DFT results

1. Mn₂Fe in C2/c: r²SCAN Vzz at the Mn nucleus -1.74 ×10²¹ V/m², Mn quadrupolar asymmetry parameter ηQ 0.26, Mn quadrupolar coupling magnitude 13.9 MHz, highest NQR transition frequency for Mn 4.10 MHz, Vzz at the Fe nucleus 1.81 ×10²¹ V/m², Fe quadrupolar asymmetry parameter ηQ 0.04
2. Y₃MgN in Pm-3m: r²SCAN Vzz at the Y nucleus -13.1 ×10²¹ V/m², Y quadrupolar asymmetry parameter ηQ 0.00, Vzz at the Mg nucleus 0.00 ×10²¹ V/m², Vzz at the N nucleus 0.00 ×10²¹ V/m²